Calculations on orthorhombic Mg2CuO3 (Immm) (uniaxial [010] strain of +0.8%) with PBE yield an average volume per atom of 9.7 Å^3/atom.
Calculations on trigonal VSiCSn (P3m1) with rSCAN yield a magnetic moment of 0.85 Bohr magnetons per atom.
Calculations on orthorhombic HfPbSiGeO8 (Imm2) with PBEsol yield a mass density of 7.832 g/cc, an average nearest-neighbor distance ⟨d_NN⟩ of 1.873 Å, an a-axis lattice constant of 6.510 Å, a lattice parameter b of 6.601 Å, a lattice parameter c of 6.063 Å and an average nearest-neighbor distance at the 6-coordinate Pb site of 2.147 Å.
With PBE+SOC, we obtain for Ti (Im-3m) an electronic DOS in a window of about ±0.2 eV centered on the Fermi energy of 2.316 states/eV per atom and an average Fermi velocity of 2.966 10⁵ m/s.
With Stillinger-Weber (force field), we obtain for tetragonal ordered ZnSe0.8Te0.2 (I-4m2) ((100) in-plane biaxial strain of +2%, no out-of-plane cell relaxation) an E_strained − E_unstrained of 9.636 meV atom⁻¹ and a mean biaxial stress (tension positive) of 3.132 GPa.
With PW91, we obtain for ScTaO4 (P-4m2) (at 4 GPa) a calculated min. direct gap of 3.102 eV.
Calculations on orthorhombic Cu3CSe (Amm2) with PET-OMat-S (machine-learned potential) yield an average volume per atom of 12.9 Å^3/atom.
Calculations on tetragonal Sn4ZnSe5 (I4/mmm) with PET-OMAD-S (machine-learned potential) yield an elastic tensor component C44 of 6.55 GPa and a polycrystalline Poisson's ratio ν (Hill average) of 0.320.
Calculations on Pb2Si4C5Ge (P3m1) with r2SCAN+rVV10 yield an electronic DOS in a window of about ±0.4 eV centered on the Fermi energy of 0.138 states/eV per atom.
With PBEsol, we obtain for orthorhombic ordered Hf0.25Ti0.75Si (Pmmm) an average volume per atom of 14.9 Å^3/atom.
Calculations on orthorhombic BaCoSO (Cmcm) with PBE yield an average volume per atom of 19.3 Å^3/atom.
With PET-OMAD-S+D3(BJ) (machine-learned potential), we obtain for In2TeSe (R3m) a frequency of the lowest Γ-point optical mode (negative values denote imaginary frequencies) of 29.22 1/cm.